At the LDA level, WNbSr₂O₆ in P4/m (at 4 GPa) shows a mean density of states in a window of roughly ±0.2 eV centred on EF of 0.223 states/eV per atom.

According to PBEsol, TaZrCN in P4/mmm has a mean density of states in a window of roughly ±0.2 eV centred on EF of 0.321 states/eV per atom, a mean magnitude of the group velocity on the Fermi surface of 8.881 10⁵ m/s, a Hill shear modulus of 193.8 GPa, an E_Hill of 479.0 GPa, an elastic stiffness constant C11 of 565.1 GPa and an elastic stiffness constant C12 of 259.9 GPa.

At the LDA level, MoReS₂Te₂ in P3m1 (+1.6% (0001) biaxial strain) shows a mean density of states in a window of roughly ±0.2 eV centred on EF of 0.486 states/eV per atom.

According to SCAN, Ni₅Pt in Pmmm (-3% uniaxial deformation along [001]) has a mean density of states in a window of roughly ±0.2 eV centred on EF of 1.151 states/eV per atom, a spin polarization around the Fermi energy of -71.64 % and a largest local magnetic moment (spin contribution) of 0.849 μB.

According to PBEsol, Al₈ZrBa in C2/m (+2.4% uniaxial deformation along [010]) has a mean density of states in a window of roughly ±0.2 eV centred on EF of 0.401 states/eV per atom and a uniaxial tensile stress (negative in compression) of 1.392 GPa.

According to PBE, YLa in P6̄m2 has a mean density of states in a window of roughly ±0.2 eV centred on EF of 1.915 states/eV per atom.

According to PBE, Nb₄CN₃ in P3̄m1 (-1.6% (112̄0) biaxial strain) has a mean density of states in a window of roughly ±0.2 eV centred on EF of 0.303 states/eV per atom, an E_strained − E_unstrained of 11.56 meV per atom and a mean in-plane stress (negative in compression) of -10.83 GPa.

According to PBEsol, MnFeNi in P3m1 has a mean density of states in a window of roughly ±0.2 eV centred on EF of 1.267 states/eV per atom and a mean magnitude of the group velocity on the Fermi surface of 2.808 10⁵ m/s.

According to PW91, MoW₂Zr in P2/m has a mean density of states in a window of roughly ±0.2 eV centred on EF of 0.773 states/eV per atom and a mean magnitude of the group velocity on the Fermi surface of 5.022 10⁵ m/s.

At the PBEsol level, Ga₄InN₃Sb₂ in Cm shows a mean density of states in a window of roughly ±0.2 eV centred on EF of 0.133 states/eV per atom.

According to LDA, PtRu in P4/mmm (-1.6% (001) biaxial strain) has a mean density of states in a window of roughly ±0.2 eV centred on EF of 1.267 states/eV per atom, a mean magnitude of the group velocity on the Fermi surface of 5.090 10⁵ m/s and a mean in-plane stress (negative in compression) of -8.260 GPa.

At the LDA level, Cr₂HfN₃ in I4/mmm shows a mean density of states in a window of roughly ±0.2 eV centred on EF of 0.484 states/eV per atom, a spin polarization around the Fermi energy of 40.84 % and a largest local magnetic moment (spin contribution) of 2.582 μB.

At the PW91 level, WTi in Pm3̄m (-2.4% uniaxial deformation along [111]) shows a mean density of states in a window of roughly ±0.2 eV centred on EF of 1.674 states/eV per atom and a mean magnitude of the group velocity on the Fermi surface of 4.408 10⁵ m/s.

At the rev-vdW-DF2 level, WGeO₄ in P4/mmm shows a mean density of states in a window of roughly ±0.2 eV centred on EF of 0.535 states/eV per atom.

At the PBEsol level, ordered Zr₀.₅Ti₀.₅N in R3̄m (under biaxial strain of +2% in the (0001) plane, other dimensions fixed) shows a mean density of states in a window of roughly ±0.2 eV centred on EF of 0.412 states/eV per atom, an E_strained − E_unstrained of 15.32 meV per atom and a mean in-plane stress (negative in compression) of 11.43 GPa.

At the r2SCAN level, Pb2ZrTaO6 in P4/mmm (on the lattice of Ba2ZrTaO6) shows a mean density of states in a window of roughly ±0.2 eV centred on EF of 0.458 states/eV per atom.